Computed values

Sr$_3$C$_3$I$_2$ in #63 by diffusion Monte Carlo on cohesion (with LDA's fixed nodes, against r2SCAN+rVV10) -> correction by diffusion Monte Carlo to the cohesive energy -0.14 eV per atom